First-principles data

SnGeSeTe monolayer of the SnS structure type whose top side carries Ge and Te and whose bottom side carries Sn and Se, diagonally displaced polar state, full cell relaxation
functional: r2SCAN+rVV10
remark: not checked against measurements
energy relative to the polar form: 19.92 meV per 4-atom cell

SnSiSeTe monolayer of the SnS structure type whose top side carries Si and Se and whose bottom side carries Sn and Te, undistorted form, cell fixed to the polar phase
functional: DFT-LDA
remark: not checked against measurements; the gap closes away from the polar form, so it's sensitive to the k-mesh
energy relative to the polar form: 308.45 meV per 4-atom cell